{"compound": "GaAuTe2", "space_group": "I-42m", "method": "HSE", "theoretical smallest direct band-gap energy Eg,dir [eV]": 1.24}
{"compound": "Cu2Mg2Se2S", "space_group": "P3m1", "method": "HSEsol", "theoretical smallest direct band-gap energy Eg,dir [eV]": 1.94, "D_calc [g/cm^3]": 4.93, "formation energy with respect to competing phases [meV atom⁻¹]": 35}